DFT results

With r²SCAN on HSE06 geometries, we obtain for a defect pair of an aluminum dopant on a silicon site and a native carbon interstitial in 4H-SiC (4H polytype, charge 0, spin 1/2, on the quasi-cubic site of Si, about Cs symmetry, nucleus: Si with 4 C at 1.80 to 1.86 Å, 1.8 Å from the atom with the most spin, mean of 2 alike) a spin-up minus spin-down electron count in the atom's Voronoi cell of 0.054 electrons. With HSE06, we obtain for a defect pair of a substitutional boron dopant and interstitial carbon in diamond cubic Si (charge 0, spin 1/2, about C2v symmetry, nucleus: Si with 4 Si at 2.34 to 2.36 Å, 4.55 Å from the atom with the most spin, mean of 4 alike) a spin-up minus spin-down electron count in the atom's Voronoi cell of 0.012 electrons, a Np↑ − Np↓ in the atom's PAW sphere of 0.003 electrons and an atomic d spin population ρd (PAW sphere) of 0.001 electrons.